crystal & symmetry & case & method & remark & formation energy [eV] \\
\hline
Ti$_{3}$Co$_{5}$ & Pbam & neutral missing titanium atom (10-fold site), supercell size: 32 atoms, chemical potential limit: Ti-rich & r²SCAN & doubtful & 2.36 \\
Y$_{6}$ScAlN$_{8}$ & P2/m & neutral scandium antisite on the yttrium site (site 4 of 4), supercell size: 32 atoms, reference: pure elements & HSE & doubtful: it includes the strain energy of another functional's geometry & -0.18 \\
Sc$_{5}$Pd$_{2}$As & Fmmm & neutral missing arsenic atom, supercell size: 32 atoms, reference: pure elements & r2SCAN+SOC & doubtful: it includes the strain energy of another functional's geometry & 4.26 \\
In$_{3}$Ga$_{4}$AsSb$_{6}$ & P1 & neutral missing antimony atom (site 2 of 6), supercell size: 28 atoms, reference: pure elements & HSE & doubtful: it includes the strain energy of another functional's geometry & 2.67 \\